Computed values

Calculations on Ti<sub>2</sub>Nb<sub>2</sub>CoAl<sub>7</sub> (Imm2) with MS0 yield a density of states N(E) averaged over approximately E<sub>F</sub> ± 0.4 eV of 0.486 states/eV per atom, an electron spin polarization in an energy window around E<sub>F</sub> of -5.13 % and a maximum spin magnetic moment on a single atom of 1.610 μB. With PET-MAD-S 1.6+D3(BJ) (machine-learned potential), we obtain for RbKNaSb (P-6m2) an atomic volume of 38.6 Å^3/atom.